DFT results

We ran r2SCAN ΔSCF on a Zr atom (bonded to 6 O at 2.00 to 2.46 Å and 1 Cl at 2.47 Å; bonded to the added Cl; 3.4 Å into the monoclinic ZrO2(010) from the electrode's outer plane) at Cl on O's site (2.1 Å into the monoclinic ZrO2(010) from the electrode's outer plane) in a stack of monoclinic ZrO2(010) sandwiched between TiN(001) electrodes with an excess of 5.5 O atoms/nm² (remark: atoms' shifts narrowly missed their lab check; one small model of the interface; a final state screened by an electron from the metal, up to 1 eV under the poorly screened one; the oxide's binding energies are probably too high) and found that its Fermi-referenced Zr 3d binding energy of the solid minus the vacuum-referenced value for ZrF4 gas is -9.04 eV. When a Zr atom (bonded to 7 O at 2.06 to 2.40 Å; 4.8 Å into the amorphous ZrO2 from the electrode's outer plane) in a stack of ZrO2 (amorphous) between the (111) faces of two platinum electrodes is calculated with LAK ΔSCF on r2SCAN geometries (remark: atoms' shifts narrowly missed their lab check; one small model of the interface; the oxide's binding energies are probably too high), the Fermi-referenced Zr 3d binding energy of the solid minus the vacuum-referenced value for ZrF4 gas is -9.47 eV. When a Zr atom (bonded to 5 O at 1.90 to 2.10 Å; 3.5 Å into the orthorhombic Hf0.5Zr0.5O2 from the electrode's outer plane that the polarization points away from) in a stack of W(001)/Hf0.5Zr0.5O2/W(001) heterostructure with Hf0.5Zr0.5O2 in the orthorhombic phase is calculated with LAK ΔSCF on r2SCAN geometries (remark: atoms' shifts narrowly missed their lab check; one small model of the interface; a final state screened by an electron from the metal, up to 1 eV under the poorly screened one; the oxide's binding energies are probably too high), the Fermi-referenced Zr 3d binding energy of the solid minus the vacuum-referenced value for ZrF4 gas is -9.30 eV.